Computed values

PBEsol predicts that Li3Ge (space group #225) (wavelength: 555, thickness: 10) has an a* value of 66, a yellowness (b*) of -2, a chroma C* of 66, an α_sol (flat surface) of 32 %, a luminous transmittance in daylight (10 nm film) of 90 % and a bandwidth of hyperbolic dispersion of 0.00 eV.
PBEsol gives BaCu2P2 (space group #139) (wavelength: 800, thickness: 10) an a* value of 2, a yellowness (b*) of -3, a chroma C* of 3, an α_sol (flat surface) of 48 %, a luminous transmittance in daylight (10 nm film) of 59 % and a bandwidth of hyperbolic dispersion of 0.00 eV.
PBEsol gives Li2PdGe (space group #216) (wavelength: 633, thickness: 10) an a* value of -6, a yellowness (b*) of 47, a chroma C* of 47, an α_sol (flat surface) of 21 %, a luminous transmittance in daylight (10 nm film) of 71 % and a bandwidth of hyperbolic dispersion of 0.00 eV.
PBEsol gives TlWO3 (space group Pm-3m) (wavelength: 633, thickness: 200) an a* value of -12, a yellowness (b*) of -15, a chroma C* of 20, an α_sol (flat surface) of 50 %, a luminous transmittance in daylight (200 nm film) of 13 % and a bandwidth of hyperbolic dispersion of 0.00 eV.
r2SCAN gives LiSnBi (space group #216) (wavelength: 250, thickness: 10) an a* value of 0.00, a yellowness (b*) of 1, a chroma C* of 1, an α_sol (flat surface) of 6 %, a luminous transmittance in daylight (10 nm film) of 31 % and a bandwidth of hyperbolic dispersion of 0.00 eV.
r2SCAN+rVV10 predicts that Sc2HfSe4 (space group P2/c) (wavelength: 633, thickness: 200) has an a* value of -8, a yellowness (b*) of -8, a chroma C* of 11, an α_sol (flat surface) of 60 %, a luminous transmittance in daylight (200 nm film) of 3 % and a bandwidth of hyperbolic dispersion of 0.00 eV.
PBEsol gives CaTaN2 (space group #227) (wavelength: 555, thickness: 200) an a* value of 19, a yellowness (b*) of -11, a chroma C* of 22, an α_sol (flat surface) of 50 %, a luminous transmittance in daylight (200 nm film) of 3 % and a bandwidth of hyperbolic dispersion of 0.00 eV.
r2SCAN gives Na2Ca5O5 (space group #139) (wavelength: 633, thickness: 10) an a* value of 16, a yellowness (b*) of -37, a chroma C* of 41, an α_sol (flat surface) of 55 %, a luminous transmittance in daylight (10 nm film) of 83 % and a bandwidth of hyperbolic dispersion of 1.33 eV.
r2SCAN gives K2Pd3IrTe4 (space group #115) (wavelength: 633, thickness: 10) an a* value of 0.00, a yellowness (b*) of -4, a chroma C* of 4, an α_sol (flat surface) of 50 %, a luminous transmittance in daylight (10 nm film) of 68 % and a bandwidth of hyperbolic dispersion of 0.00 eV.
PBEsol gives PbMo2O6 (space group #225) (wavelength: 633, thickness: 10) an a* value of 2, a yellowness (b*) of -30, a chroma C* of 30, an α_sol (flat surface) of 47 %, a luminous transmittance in daylight (10 nm film) of 92 % and a bandwidth of hyperbolic dispersion of 0.00 eV.
PBEsol gives SrZrSe2 (space group P4/mmm) (wavelength: 633, thickness: 10) an a* value of 32, a yellowness (b*) of -9, a chroma C* of 33, an α_sol (flat surface) of 46 %, a luminous transmittance in daylight (10 nm film) of 82 % and a bandwidth of hyperbolic dispersion of 0.00 eV.